Calculated properties

Calculations on Ca2PtInN (P4/mmm, no. 123) with DFT (LDA) yield a N(E) within ~0.2 eV of E_F of 0.645 states/eV per atom.
Calculations on Y2PtP (Amm2, no. 38) (same cell size and shape as Ca2PtP) with DFT-HSE06 yield a N(E) within ~0.2 eV of E_F of 0.381 states/eV per atom and a ⟨v_F⟩ of 4.121 10⁵ m/s.
With DFT-PBEsol, we obtain for TaPt2Se4Te2 (C2/m, no. 12) a N(E) within ~0.2 eV of E_F of 0.717 states/eV per atom.
Calculations on HfZn3 (Pm-3m, no. 221) with DFT-r2SCAN yield a N(E) within ~0.2 eV of E_F of 0.576 states/eV per atom and a ⟨v_F⟩ of 5.191 10⁵ m/s.
With DFT-r2SCAN, we obtain for Rh5Cd (P4/mmm) (+2.4% uniaxial strain along [110], other dimensions held) a N(E) within ~0.2 eV of E_F of 1.319 states/eV per atom, a strain energy of 8.889 meV atom⁻¹ and a tension-positive uniaxial stress of 7.774 GPa.
With DFT-PBEsol, we obtain for SnGe3C2 (P3m1) (-1.6% biaxial strain in the (0001) plane) a N(E) within ~0.2 eV of E_F of 0.205 states/eV per atom, a strain energy of 5.732 meV atom⁻¹ and a mean biaxial stress (tension positive) of -3.122 GPa.
With DFT-HSE06, we obtain for Ta2WTi2C5 (P3m1, no. 156) (same cell size and shape as Ta2WMo2C5) a N(E) within ~0.2 eV of E_F of 0.321 states/eV per atom.
With DFT-HSE06, we obtain for YTiRu2 (P4/mmm, no. 123) a N(E) within ~0.2 eV of E_F of 0.354 states/eV per atom and a ⟨v_F⟩ of 7.209 10⁵ m/s.
Calculations on quaternary Heusler MnCoNiSn (+1% biaxial (001) strain at constant perpendicular cell length) with HISS yield a N(E) within ~0.2 eV of E_F of 0.178 states/eV per atom, a near-E_F spin polarization of 29.82 %, a maximum local spin moment of 4.287 μ_B, a strain energy of 2.399 meV atom⁻¹ and a mean biaxial stress (tension positive) of 2.458 GPa.
With DFT-r2SCAN, we obtain for CaY2SnC (P4/mmm, no. 123) a N(E) within ~0.2 eV of E_F of 0.100 states/eV per atom, a directionally averaged bare plasma frequency of 1.593 eV, an ab-plane unscreened plasma frequency of 1.529 eV, a Drude ħω_p (c-axis component) of 1.714 eV, a ρ_0λ averaged over transport directions of 101.5 10⁻¹⁶ Ω m² and a ρ_0λ within the basal plane of 107.3 10⁻¹⁶ Ω m².
Calculations on Ti3Ir2Ga3 (P-62m, no. 189) (same cell size and shape as Ti3Co2Ga3) with HSEsol yield a N(E) within ~0.2 eV of E_F of 0.166 states/eV per atom.
With HISS+SOC, we obtain for In2Au2Ag (P-3m1, no. 164) a N(E) within ~0.2 eV of E_F of 0.207 states/eV per atom.